- non-crystalline InGaZnO₄ formed by cooling at 270 kelvin per picosecond, Zn atom (bonded to 5 O; to 4 O without the defect; 2.58 Å from the defect) at interstitial H (charge -1; as a hydroxyl; nearest metals Ga at 2.6 Å, Zn at 2.6 Å, Ga at 2.7 Å, Zn at 2.7 Å and In at 3.0 Å): r2SCAN meta-GGA (remark: not checked against measurements; a learned potential made the glass; it may ionize in a larger cell; metals trap two of the electrons, and in HSE06 such forms are almost never as stable as charge +1; includes a lasting rearrangement of the glass; without the cell's charged background, about 0.2 eV higher per unit of positive charge; with the core hole its sign may differ) ΔE_B(Zn 1s, initial state) with respect to the pristine-film Zn average 0.12 eV, defect-induced initial-state shift in the Zn 1s binding energy of the same atom 0.40 eV